First-principles data

compound & space group & system & theory & calculated band gap including spin-orbit coupling [eV] & experimental value \\
\hline
chalcopyrite InGaP2 & I-42d & gap: HSE06, wavelength: 1550, thickness: 500 & HSE06, changed by as much as spin-orbit coupling changes PBE's & 2.02 & InGaP2 (phase not stated): band gap 1.8 eV \\